Calculated properties

Within r2SCAN meta-GGA, LiMg(NH3)2(BH4)3 in #176 is found to have a wavenumber shift per unit pressure of the highest-lying mode of -1.3 cm-1/GPa, a Grüneisen parameter of the highest-frequency mode of -0.01, a lowest mode Grüneisen constant from 50 cm-1 upwards of -0.75 and a B_0 of 18 GPa. chromium aluminum carbide in #160 was studied in r2SCAN meta-GGA, where its rms atomic displacement of chromium per Cartesian direction at 298 K equals 0.055 angstrom, its rms atomic displacement of aluminum per Cartesian direction at 298 K equals 0.071 angstrom and its rms atomic displacement of carbon per Cartesian direction at 298 K equals 0.062 angstrom.